First-principles data

Within DFT (r2SCAN), HoCuSi (space group No. 194) is found to have a d_NN(Cu–Si) of 2.36 Å and a d_NN(Ho–Cu) of 3.02 Å. Within DFT (r2SCAN), Y3Ni2Al6 (space group No. 229) is found to have a mean Bader basin volume V_Bader of Y of 17.3 Å^3, a mean Bader basin volume V_Bader of Ni of 25.7 Å^3 and a mean Bader basin volume V_Bader of Al of 15.7 Å^3.